Calculations on the reaction O-H* + Mo(cht)(CO)3 → O-Mo(CO)3(cht·H)* (Mo(cht)(CO)3 = tricarbonyl(cycloheptatriene)molybdenum) at a full inhibitor layer of butylphosphonic acid (bound by BuPO3H2 + OH* → PC4H10O3* + H2O; 3.4 per nm²), less one molecule per cell, on a-SiO2 with a surface OH coverage of 4.1 per nm² (1.45 nm² cell, gas at 10 Pa) with transition-state theory on r2SCAN+rVV10 (remark: not checked against measurements; one patch of a glass that a learned potential made; the product can fall back, so it assumes a further step that takes 1 s; the slab has a lower form; with estimated vibrations) yield a log₁₀ of the net reaction rate per surface site (s⁻¹) at 150 °C, side reactions ignored of -21.1, a log₁₀ of the net reaction rate per surface site (s⁻¹) at 250 °C, side reactions ignored of -19.8 and a log₁₀ of the net reaction rate per surface site (s⁻¹) at 350 °C, side reactions ignored of -18.9.